Calculated properties

LuBO3 in #12, gap: HSE06, wavelength: 400, thickness: 500
functional: r2SCAN with independent particles and HSE06's gap, at 400 nm
index of refraction n for 400 nm light: 1.76
optical birefringence at 400 nm: 0.052